| Crystal | Symmetry | Functional | Result | observed |
|---|---|---|---|---|
| Np₂O₂Te | I4/mmm, tetragonal | r2SCAN | max. atomic-sphere spin moment m_s 3.31 μ_B | - |
| rubidium cobalt sulfide Rb₂CoS₂ | Ibam, orthorhombic | r2SCAN+rVV10 | max. atomic-sphere spin moment m_s 2.26 μ_B | - |
| nickel thorium fluoride NiThF₆ | Fm3̄m, cubic | r2SCAN+U | max. atomic-sphere spin moment m_s 1.76 μ_B | - |
| intermetallic Ni₅Cu | P6̄m2, hexagonal | r2SCAN | max. atomic-sphere spin moment m_s 0.81 μ_B | - |
| Ni₃Te₂Se₄ | C2/m, monoclinic | r2SCAN | max. atomic-sphere spin moment m_s 1.02 μ_B | - |
| rubidium technetium phosphide Rb₆TcP₄ | P6₃mc, hexagonal | r2SCAN+rVV10 | max. atomic-sphere spin moment m_s 0.25 μ_B; mean spin-splitting energy over the uppermost 1 eV of the occupied bands 0.001 eV; mean spin splitting ⟨ΔE_s⟩ of the empty bands (lowest 1 eV) 0.006 eV; largest transport spin polarization 0.0 % | - |
| zinc iron fluoride ZnFe₂F₆ | P4₂/mnm, tetragonal | r2SCAN+U | max. atomic-sphere spin moment m_s 3.46 μ_B; min E(other magnetic orders) − min E(altermagnetic orders) -0.1 meV per magnetic atom | - |
| intermetallic Fe₂Rh₃Ir₅ | C2/m, monoclinic | r2SCAN | max. atomic-sphere spin moment m_s 3.24 μ_B | - |
| intermetallic Hf₄FeRu₃ | Pmmm, orthorhombic | r2SCAN | max. atomic-sphere spin moment m_s 1.08 μ_B | - |
| NiSO₄ (nickelous sulfate) | Pnma, orthorhombic | r2SCAN+U | max. atomic-sphere spin moment m_s 1.72 μ_B; mean spin-splitting energy over the uppermost 1 eV of the occupied bands 0.026 eV; mean spin splitting ⟨ΔE_s⟩ of the empty bands (lowest 1 eV) 0.004 eV; min E(other magnetic orders) − min E(altermagnetic orders) 1.1 meV per magnetic atom | NiSO4 (orthorhombic, Cmcm): ordered moment 2.1 μB (for Ni, 4.2 K) |
| intermetallic MoMn₅ | F4̄3m, cubic | r2SCAN | max. atomic-sphere spin moment m_s 3.71 μ_B | - |
| KAu2UI8 | P-1 | r2SCAN+rVV10 | max. atomic-sphere spin moment m_s 1.64 μ_B | - |
| intermetallic FeIr₃ | Pm3̄m, cubic | r2SCAN | max. atomic-sphere spin moment m_s 3.21 μ_B | - |
| Ti2V2Ga | C2/m | r2SCAN | max. atomic-sphere spin moment m_s 1.22 μ_B | - |
| lithium chromium oxide Li₃Cr₂O₅ | P1̄, triclinic | r2SCAN+U | max. atomic-sphere spin moment m_s 2.34 μ_B | - |
| NiCo2Te4 | C2/m | r2SCAN | max. atomic-sphere spin moment m_s 0.49 μ_B | - |
| lanthanum titanium vanadium sulfide La₂TiVS₆ | P2₁/c, monoclinic | r2SCAN | max. atomic-sphere spin moment m_s 2.14 μ_B; mean spin-splitting energy over the uppermost 1 eV of the occupied bands 0.021 eV; mean spin splitting ⟨ΔE_s⟩ of the empty bands (lowest 1 eV) 0.023 eV; min E(other magnetic orders) − min E(altermagnetic orders) 5.1 meV per magnetic atom | - |
| Ca2AgFeO3Se | P4/nmm | r2SCAN | max. atomic-sphere spin moment m_s 3.61 μ_B | - |
| cobalt tantalum niobium oxide CoTaNbO₆ | P4₂nm, tetragonal | r2SCAN+U | max. atomic-sphere spin moment m_s 2.62 μ_B; min E(other magnetic orders) − min E(altermagnetic orders) -3.5 meV per magnetic atom | - |
| lithium molybdenum oxide LiMo₂O₄ | C2/c, monoclinic | r2SCAN+U | max. atomic-sphere spin moment m_s 1.68 μ_B; min E(other magnetic orders) − min E(altermagnetic orders) -2.3 meV per magnetic atom | - |
| Ca2Mn2C2N | C2/m | r2SCAN | max. atomic-sphere spin moment m_s 1.79 μ_B | - |
| lanthanum gadolinium nitride LaGdN₂ | R3̄m, rhombohedral | r2SCAN | max. atomic-sphere spin moment m_s 6.93 μ_B | - |
| iron oxide Fe₁₂O₁₃ | P1, triclinic | r2SCAN+U | max. atomic-sphere spin moment m_s 3.92 μ_B | - |
| intermetallic La₂CoCu | P2₁/m, monoclinic | r2SCAN | max. atomic-sphere spin moment m_s 1.27 μ_B | - |
| ordered K₁.₅Na₀.₅NpS₃ | C2/m, monoclinic | r2SCAN+rVV10 | max. atomic-sphere spin moment m_s 2.94 μ_B | - |
| Tl3Ac2UTe6 | C2/m | r2SCAN+rVV10 | max. atomic-sphere spin moment m_s 2.79 μ_B | - |
| Sr2NbVO6 | I4/m | r2SCAN+U | max. atomic-sphere spin moment m_s 1.44 μ_B | - |
| CaFeOS | P6₃mc, hexagonal | r2SCAN | max. atomic-sphere spin moment m_s 2.95 μ_B; min E(other magnetic orders) − min E(altermagnetic orders) -184 meV per magnetic atom | - |
| lanthanum zinc molybdenum oxide La₂ZnMoO₆ | P1̄, triclinic | r2SCAN+U | max. atomic-sphere spin moment m_s 1.07 μ_B | - |
| Cs3TlV2Cl9 | C2/m | r2SCAN+U+rVV10 | max. atomic-sphere spin moment m_s 2.11 μ_B | - |
| chromium fluoride Cr₂F₇ | Imma, orthorhombic | r2SCAN+U | max. atomic-sphere spin moment m_s 2.39 μ_B | - |
| iridium vanadium sulfide IrV₂S₆ | P1̄, triclinic | r2SCAN+rVV10 | max. atomic-sphere spin moment m_s 0.74 μ_B | - |